{"compound": "Ti diffusion along the fcc Al Σ3[1-10](112) STGB", "method": "PBEsol", "remark": "the same calculation in r2SCAN missed its lab check", "ΔE_sub of Ti relative to the most stable Ti state there [eV]": 0.00, "energy of the Ti_Al–v_Al pair above the most favourable Ti configuration there [eV]": 0.49, "energy difference between the Ti interstitial or interstitialcy and the most stable state of Ti there [eV]": 0.72}
{"compound": "diffusion of Ti along the (10-13)[1-210] symmetric tilt GB in hcp Ru", "method": "r2SCAN", "remark": "this method missed its lab check", "ΔE_sub of Ti relative to the most stable Ti state there [eV]": 0.00, "energy of the Ti_Ru–v_Ru pair above the most favourable Ti configuration there [eV]": 1.88}
{"compound": "Ti diffusion along the coincidence interface of Ru(0001) with O-terminated α-quartz SiO2(0001)", "system": "matched at 13:4 surface cells, rotated by 13.9°, SiO2 strained by -0.9% and -0.9%", "method": "RPBE", "remark": "the same calculation in r2SCAN missed its lab check; an idealized interface", "ΔE_sub of Ti relative to the most stable Ti state there [eV]": 0.66}